Simulation summary

Q: What does r²SCAN+rVV10 with HSE06 band edges give for O on Sb's site in Ba3Sr3Sb2N2 in P63/mmc (site 2a at 0 0 0) (remark: further charges may be stable)?
A: The classical barrier to nonradiative capture (hole capture at charge 0) is 0.18 eV.

Q: What does r2SCAN give for AuAg2IrBa8 in P2/m, no. 10?
A: The field gradient Vzz (Ir) is -3.10 ×10²¹ V/m², the field gradient's asymmetry (Ir) is 0.02, the quadrupole coupling size (Ir) is 61.1 MHz and the highest NQR line (Ir) is 30.6 MHz.

Q: What does r²SCAN+rVV10 give for cubic Fe4N(100) deposited on tetragonal TaP(001) (remark: the work of separation and contact potential missed their lab checks)?
A: The work of separation is 3.88 J/m², the shortest distance across is 2.22 Å and the contact potential is 0.04 eV.

Task: estimate the GW (G₀W₀@HSE06) result for InCuTeS in I212121, no. 24.
Answer: theoretical least direct gap 1.07 eV, theoretical band gap with spin-orbit coupling 0.98 eV and theoretical least direct gap with spin-orbit coupling 0.98 eV

Q: What does r2SCAN give for Pt2Co5 in C2/m, no. 12?
A: The field gradient Vzz (Pt) is 3.26 ×10²¹ V/m² and the field gradient's asymmetry (Pt) is 0.87.

Q: What does r2SCAN give for CmIrO4 in P21/c, no. 14?
A: The states at Fermi level with spin-orbit coupling is 0.37 per eV per atom.

Q: What does GW (G₀W₀@r²SCAN) give for V2OF5 in P1, no. 1?
A: The theoretical band gap is 1.73 eV.

Task: estimate the r²SCAN + SOC result for Fe2TaTi3 in P4/mmm, no. 123.
Answer: orbital moments (spins along c, Ta) -0.008 μB, orbital moments (spins along c, Fe) 0.020 μB and orbital moments (spins along a, Fe) 0.024 μB

Task: estimate the GW (G₀W₀@r²SCAN) result for InCd2CuS4 in I-42m, no. 121.
Answer: theoretical band gap 1.36 eV

Q: What does r2SCAN give for PtNiTa2 in P4mm, no. 99?
A: The field gradient Vzz (Pt) is -17.0 ×10²¹ V/m² and the field gradient's asymmetry (Pt) is 0.00.

Q: What does r²SCAN + SOC give for Mn2TeSe2 in Immm?
A: The orbital moments (spins along a, Mn) is 0.027 μB, the orbital moments (spins along a, Te) is 0.093 μB, the orbital moments (spins along a, Se) is 0.018 μB, the orbital moments (spins along c, Mn) is 0.026 μB, the orbital moments (spins along c, Te) is 0.077 μB and the orbital moments (spins along c, Se) is 0.021 μB.

Q: What does r²SCAN + SOC give for CuRh3Ni4 in I4/mmm, no. 139?
A: The orbital moments (spins along c, Cu) is 0.005 μB.

Task: estimate the r2SCAN result for AuCuBa2 in Pmc21, no. 26.
Answer: quadrupole coupling size (Au) 254 MHz and highest NQR line (Au) 137 MHz

Task: estimate the r²SCAN+rVV10 result for Ba2AgSi in R3m.
Answer: energy above hull 67 meV/atom, cohesive energy 3.46 eV/atom, states at Fermi level 0.19 per eV per atom, unenhanced Sommerfeld coefficient 1.80 mJ/(mol K²) and density 4.31 g/cm³

Q: What does r²SCAN with HSE06 band edges give for Al(Si) in AlRbSiO4 in Pna21, no. 33 (under the most favorable growth conditions for the defect) (remark: further charges may be stable)?
A: The formation energy with Fermi level in mid gap is 0.33 eV.

Task: estimate the r²SCAN + SOC result for FeMoTi2 in P4/mmm, no. 123.
Answer: orbital moments (spins along c, Ti) -0.017 μB, orbital moments (spins along c, Fe) 0.050 μB and orbital moments (spins along a, Ti) -0.016 μB

Task: estimate the r2SCAN result for Sn2ZnIrSr in P4/nmm, no. 129.
Answer: field gradient Vzz (Ir) -5.87 ×10²¹ V/m² and field gradient's asymmetry (Ir) 0.00

Task: estimate the r²SCAN + SOC result for Ga3ZnNi12 in P4/mmm, no. 123.
Answer: magnetic anisotropy constant -0.011 MJ/m³ and magnetic anisotropy energy -0.0010 meV per magnetic atom

Task: estimate the r²SCAN+rVV10 and r²SCAN result for AlAgTe2 in I-42d, no. 122.
Answer: hole polaron mass 0.46 m_e

Q: What does r²SCAN+rVV10 with HSE06 band edges give for a cubic ThO2(110)/tetragonal AlInAs2(001) [zincblende (100)] junction (remark: this method missed its lab check)?
A: The valence offset (film less substrate) is -3.95 eV and the conduction offset (film less substrate) is 0.68 eV.

Task: estimate the r²SCAN+rVV10 result for Tl4HgI6 in P4/mnc.
Answer: field gradient Vzz (Hg) -37.3 ×10²¹ V/m², field gradient's asymmetry (Hg) 0.00, quadrupole coupling size (Hg) 349 MHz and highest NQR line (Hg) 174 MHz

Q: What does r2SCAN give for Ir-193 Moessbauer spectrometry of Ir2TiScCa in I-4m2, no. 119?
A: The quadrupole splitting (Ir) is -4.22 mm/s, the field gradient Vzz (Ir) is -27.3 ×10²¹ V/m² and the field gradient's asymmetry (Ir) is 0.17.

Q: What does r2SCAN give for NbPd6Au2 in P42/mnm?
A: The field gradient Vzz (Au) is -10.7 ×10²¹ V/m² and the field gradient's asymmetry (Au) is 0.23.

Q: What does r²SCAN with HSE06 band edges give for Nb(Zr) in reidite (ZrSiO4) in I41/a, no. 88 (under the most favorable growth conditions for the defect)?
A: The formation energy with Fermi level at valence band top (charge +1) is -2.79 eV, the formation energy with Fermi level at valence band top (charge 0) is 0.68 eV and the formation energy with Fermi level at valence band top (charge -1) is 5.86 eV.

Task: estimate the r²SCAN with HSE06 band edges result for Fe(Sr) in rock-salt SrO.
Answer: transition level below conduction band (0/-1) 0.40 eV

Q: What does r²SCAN+rVV10 give for RbEu2Cl6 in P-31m?
A: The mean Bader charge (Rb) is 0.88 e, the mean Bader charge (Eu) is 1.86 e and the mean Bader charge (Cl) is -0.77 e.

Task: estimate the r²SCAN + SOC result for MoFe4Ni15 in P4/mmm.
Answer: orbital moments (spins along a, Mo) 0.000 μB

Task: estimate the r²SCAN+rVV10 result for amorphous InSbSe (atomic ratio In:Sb:Se = 17:13:70).
Answer: mean coordination 2.800

Q: What does r²SCAN+rVV10 give for CaIrCl6 in C2/m?
A: The sizes of spin moments (with spin-orbit coupling, Ir) is 0.28 μB.

Task: estimate the HSE06 result for N(O)–V(Al) in rhombohedral perovskite AlLaO3 (remark: the host may rearrange around N_O–v_Al(+4)).
Answer: transition level above valence band (+4/+2) 1.59 eV and transition level below conduction band (+4/+2) 3.87 eV

Task: estimate the r²SCAN+rVV10 result for CsPuSeF2 in Cmcm.
Answer: states at the Fermi level per eV per atom of its element (Pu 6d) 0.019, states at the Fermi level per eV per atom of its element (Pu 5f) 0.13, states at the Fermi level per eV per atom of its element (Se 4p) 0.009 and states at the Fermi level per eV per atom of its element (F 2p) 0.00

Task: estimate the r²SCAN+U result for BiMn2O6P in Pnma, no. 62 (300 K).
Answer: lattice thermal conductivity 2.0 W/(m K), isotopically pure lattice thermal conductivity 2.0 W/(m K), lattice thermal conductivity in 100 nm grains 1.7 W/(m K), lattice thermal diffusivity 0.86 mm²/s and heat capacity weighted anharmonic linewidth percent of frequency 3.5